DFT results

1. bare TiN(100) slab, reaction Ru(EtCp)2 → C14H17Ru* + H* (by C-H scission, on the surface's metal atoms; Ru(EtCp)2 = bis(ethylcyclopentadienyl)ruthenium) at a full inhibitor layer of 1,3-dimethylimidazol-2-ylidene (bound by IMe → C5H7N2* + ½ H2; 3.4 per nm²), less one molecule per cell,, 1.78 nm² cell, gas at 10 Pa: transition-state theory on rev-vdW-DF2//r2SCAN+rVV10 (remark: not checked against measurements; a higher saddle may lie on the way; an unconfirmed saddle; with estimated vibrations) Arrhenius activation energy of the reaction from the adsorbed state (250 °C) 1.71 eV, log10 of the rate constant of the reaction from the adsorbed state in s⁻¹ (250 °C) -3.0, log10 of the reaction probability per collision (250 °C) -14.6